First-principles data

## methylated amorphous SiO2 (a model of SiOCH), with 2.8 Si-CH3 and 1.4 OH per nm², carrying the product of Ru(chd)(CO)3 → Ru(chd)(CO)2* + CO, reaction Ru(chd)(CO)2* + H2 → Ru(chd)(CO)(H2)* + CO, 1.45 nm² supercell, gas pressure 10 Pa
transition-state theory on optB88-vdW//r2SCAN+rVV10 results
remark: not checked against measurements; an approximate top, which may be no true saddle; an unconfirmed saddle; one patch of a glass that a learned potential made; the slab may have a lower form; with estimated vibrations
common logarithm of the net per-site reaction rate in s⁻¹ at 150 °C, competition from other reactions ignored: -14.6
common logarithm of the net per-site reaction rate in s⁻¹ at 250 °C, competition from other reactions ignored: -11.3
common logarithm of the net per-site reaction rate in s⁻¹ at 350 °C, competition from other reactions ignored: -9.1
common logarithm of the net per-site reaction rate in s⁻¹ at 450 °C, competition from other reactions ignored: -7.5

## β-Si3N4(0001) with 6.0 OH and 6.0 NH per nm², reaction O-H* + Ru(EtCp)2 → O-Ru(EtCp)* + EtCpH (Ru(EtCp)2 = bis(ethylcyclopentadienyl)ruthenium) at a full inhibitor layer of (dimethylamino)trimethylsilane (bound by SiMe3(NMe2) + H* → SiC3H9* + C2H7N; 2.0 per nm²), 1.50 nm² cell, gas at 10 Pa
transition-state theory on rev-vdW-DF2//r2SCAN+rVV10 results
remark: not checked against measurements; an unconfirmed saddle; the slab has a lower form; with estimated vibrations
common logarithm of the net per-site reaction rate in s⁻¹ at 150 °C, competition from other reactions ignored: -36.4
common logarithm of the net per-site reaction rate in s⁻¹ at 250 °C, competition from other reactions ignored: -29.7
common logarithm of the net per-site reaction rate in s⁻¹ at 350 °C, competition from other reactions ignored: -25.1

## clean Ru(0001) surface, reaction Ru(dmbd)(CO)3 → Ru(dmbd)(CO)2* + CO* (Ru(dmbd)(CO)3 = tricarbonyl(2,3-dimethylbutadiene)ruthenium) at a full inhibitor layer of acetylacetone (enol) (bound by Hacac → C5H7O2* + ½ H2; 2.5 per nm²), less one molecule per cell,, 1.57 nm² supercell, gas pressure 10 Pa
transition-state theory on optB88-vdW//r2SCAN+rVV10 results
remark: not checked against measurements; a higher saddle may lie on the way; an upper limit; the rate leaves out the wait in a deeper state, so may be far too fast; with estimated vibrations
common logarithm of the net per-site reaction rate in s⁻¹ at 150 °C, competition from other reactions ignored: 4.2
common logarithm of the net per-site reaction rate in s⁻¹ at 250 °C, competition from other reactions ignored: 4.1
common logarithm of the net per-site reaction rate in s⁻¹ at 350 °C, competition from other reactions ignored: 4.1

## bare W(110), reaction HfCp(NMe2)3 → Hf(C5H5)(NMe2)2* + NMe2* (HfCp(NMe2)3 = (cyclopentadienyl)tris(dimethylamido)hafnium) at a full inhibitor layer of pyridine (bound by pyridine → C5H4N* + ½ H2; 4.7 per nm²), 1.48 nm² cell, gas at 10 Pa
transition-state theory on rev-vdW-DF2//r2SCAN+rVV10 results
remark: not checked against measurements; from a constrained structure, not a true saddle; the final products' energy is unknown; with estimated vibrations
common logarithm of the net per-site reaction rate in s⁻¹ at 150 °C, competition from other reactions ignored: -67.0
common logarithm of the net per-site reaction rate in s⁻¹ at 250 °C, competition from other reactions ignored: -55.6
common logarithm of the net per-site reaction rate in s⁻¹ at 350 °C, competition from other reactions ignored: -47.8

## a-HfO2 with a surface OH coverage of 6.7 per nm², reaction [C5H7O2]* + Ru(tmm)(CO)3 → [C5H7O2]Ru(tmm)(CO)2* + CO (Ru(tmm)(CO)3 = tricarbonyl(trimethylenemethane)ruthenium) at a full inhibitor layer of acetylacetone (enol) (bound by Hacac + OH* → C5H7O2* + H2O; 3.3 per nm²), less one molecule per cell,, 1.19 nm² supercell, gas pressure 10 Pa
transition-state theory on HSE06-D3(BJ)//r2SCAN+rVV10 results
remark: not checked against measurements; an unconfirmed saddle; one patch of a glass that a learned potential made; with estimated vibrations
common logarithm of the net per-site reaction rate in s⁻¹ at 150 °C, competition from other reactions ignored: -21.3
common logarithm of the net per-site reaction rate in s⁻¹ at 250 °C, competition from other reactions ignored: -17.3
common logarithm of the net per-site reaction rate in s⁻¹ at 350 °C, competition from other reactions ignored: -14.6

## amorphous Al2O3 with 7.2 OH per nm², reaction [C2H5O]* + Mo(NtBu)2(NMe2)2 → NMe2* + [C2H5O]Mo(NtBu)2(NMe2) (Mo(NtBu)2(NMe2)2 = bis(tert-butylimido)bis(dimethylamido)molybdenum) at a full inhibitor layer of ethanol (bound by EtOH + OH* → C2H5O* + H2O; 5.4 per nm²), less one molecule per cell,, 1.11 nm² cell, gas at 10 Pa
transition-state theory on rev-vdW-DF2//r2SCAN+rVV10 results
remark: not checked against measurements; crowded by its periodic images; from a constrained structure, not a true saddle; in the adsorbed product the ligand only bridges to the surface; one patch of a glass that a learned potential made; the constraint may raise the top; the slab has a lower form; with estimated vibrations
common logarithm of the net per-site reaction rate in s⁻¹ at 150 °C, competition from other reactions ignored: -20.7
common logarithm of the net per-site reaction rate in s⁻¹ at 250 °C, competition from other reactions ignored: -18.2
common logarithm of the net per-site reaction rate in s⁻¹ at 350 °C, competition from other reactions ignored: -16.5